Simulation summary

With r2SCAN, we obtain for V2Ir3Ga (space group P4/mmm) a magnitude of m_s(V) with SOC of 0.73 μB.